DFT results

HSEsol predicts that neutral antisite Ti on the Mo sublattice (Ti_Mo) (next to 7 Nb and 1 Ti) in TiNb5Mo6 [Immm, No. 71] (24-atom cell) has a density of electronic states g(E) within roughly 0.4 eV on either side of the Fermi level of 0.766 states/eV per atom.
HSE06 gives MgLa2CBi [P4/mmm, No. 123] a density of electronic states g(E) within roughly 0.4 eV on either side of the Fermi level of 0.357 states/eV per atom.
r²SCAN predicts that a Zn substitutional on Al (Zn_Al) in Nb6PtAl [Pm-3, No. 200] (1 in 4) has a density of electronic states g(E) within roughly 0.4 eV on either side of the Fermi level of 1.102 states/eV per atom.
HSE06 predicts that a neutral Co vacancy (next to 2 Al, 6 Co and 4 Ti) in Ti2Co3Al3 [P4mm] (32-atom cell) has a density of electronic states g(E) within roughly 0.4 eV on either side of the Fermi level of 0.394 states/eV per atom.
r²SCAN+SOC predicts that a Se substitutional on C (Se_C) in rock-salt TiC [Fm-3m, No. 225] (1 in 27) has a density of electronic states g(E) within roughly 0.4 eV on either side of the Fermi level of 0.172 states/eV per atom.
r²SCAN gives a neutral Ni vacancy (site 2 of 2) in NbNi2 [P63/mmc] (36-atom cell) a density of electronic states g(E) within roughly 0.4 eV on either side of the Fermi level of 1.313 states/eV per atom.
BEEF-vdW gives Fe substituting for Ni in BaNiGa2 [Cmcm] (1 in 8) a density of electronic states g(E) within roughly 0.4 eV on either side of the Fermi level of 0.629 states/eV per atom, a spin polarization around the Fermi energy of -6.01 % and a maximum local spin moment of 2.144 Bohr magnetons.
r²SCAN gives ZrTi3N4 [Pmmm, No. 47] a density of electronic states g(E) within roughly 0.4 eV on either side of the Fermi level of 0.405 states/eV per atom.